Calculated properties

H_i near the Si3N4/GaN(1-100) interface, site in a-Si3N4 at 3.4 Å from interface no. 2, bound to 1 N in the +1 state and to 1 Si in the -1 state
functional: HSE06
remark: one site in one model; shallow levels aren't counted
charge state stable throughout the band gap of GaN: 1 e

H_i near the SiO2/GaN(1-100) interface, site in a-SiO2 at 2.9 Å from interface no. 2, bound to 1 O in the +1 state and to 2 Ga in the -1 state
functional: r2SCAN
remark: one site in one model; shallow levels aren't counted; its depth differs with its charge
charge state stable throughout the band gap of GaN: 1 e

Al_Ga near the interface of pseudomorphic Al0.25Ga0.75N on GaN(0001), 1.0 Å into GaN from interface 1, Ga-face GaN (0001) / Al0.25Ga0.75N, 4-fold N coordination
functional: TASK
remark: one site in one model; shallow levels aren't counted
charge state stable throughout the band gap of GaN: 0.00 e

an N vacancy with added Cl near the interface of Al2SiO5 on GaN(0001), 1.5 Å into the GaN from interface 1, the Ga face, (0001), of GaN against Al2SiO5
functional: HSE06
remark: one site in one model; shallow levels aren't counted
charge state stable throughout the band gap of GaN: 2 e